First-principles data

DFT-HSE06 run on MgPd6Ga8 [R-3], (0001) surface, 10.3 Å film finished: calculated band gap = 0.00 eV
DFT (LDA) run on zinc-blende CdSe [F-43m] finished: calculated band gap = 0.25 eV [measured: band gap 1.7 eV (sphalerite, 300 K, direct)]
DFT-r2SCAN run on Hf2NiTi [P4/mmm] finished: lattice constant a = 3.130 Å, lattice constant c = 7.194 Å
DFT-r2SCAN run on AlPd3 [P4/mbm], substitutional Si on the Al site (SiAl), 1 out of 8 finished: substitution energy = 0.47 eV
OFR2 run on Cu2La5Pd [Fmmm], substitutional Au on the Pd site (AuPd), 1 out of 4 (remark: doubtful: it includes the strain energy of another functional's geometry) finished: substitution energy = -0.16 eV
PET-MAD-S 1.6 (machine-learned potential) run on La2Ir4AlSn3 [P-4m2], neutral Al-on-Sn antisite (4-fold site), 30-atom cell, from the pure elements finished: defect formation energy = -0.80 eV
DFT (LDA) run on C3Ta2Ti [Pmmm], substitutional N on the C site (NC) (site 2 of 4), 16.7% N-doped finished: density of states within about 0.4 eV of the Fermi level = 0.340 states/eV per atom
vdW-DF3-opt2 run on HfNbS6Zr [P312], sheet, N = 4 layers finished: work function = 5.64 eV
r²SCAN+D3(BJ)-ATM run on CdMgSSe [Cm], substitutional Na on the Mg site (NaMg) (next to 1 S and 3 Se), 1 out of 8 (remark: doubtful: the moment doesn't fit the electron count, so bands are partly filled on this k-mesh) finished: net spin moment of the cell = 0.840 μB, largest spin moment on one atom = 0.210 μB
HSE12s run on InPS2Se2 [C2], (100) surface, 8.8 Å film finished: ionization potential = 6.60 eV
MACE-MPA-0 (machine-learned potential) run on SnTi2Zn(1 0 0) surface [I4/mmm], 4.0 Å thick finished: surface energy = 1.27 J/m²
DFT (LDA) run on Y8PtSe3S4 [R-3m] finished: density of states within about 0.4 eV of the Fermi level = 0.476 states/eV per atom
MS0 run on AgAlSe2 [Fdd2] finished: calculated band gap = 1.78 eV [measured: AgAlSe2 (chalcopyrite, I-42d): band gap 2.55 eV]
DFT-PBEsol run on rock-salt ZrN [Fm-3m], (001) surface, 6.8 Å film finished: density of states within about 0.2 eV of the Fermi level = 0.321 states/eV per atom
DFT-PBEsol run on Al2GaInS2SeTe [Pm] finished: hole mass (harmonic mean over directions) = 0.721 m_e, shear modulus (Hill average) = 10.16 GPa, Young's modulus (Hill average) = 27.13 GPa, highest zone-centre vibration of the computed cell = 399.2 cm⁻¹, Poisson's ratio (Hill average) = 0.336, longitudinal speed of sound in a polycrystal = 3.232 km/s
MS-B86bl run on Sn2PtS5Se [Cm], sheet, 1 layer (remark: doubtful) finished: electron affinity = 4.47 eV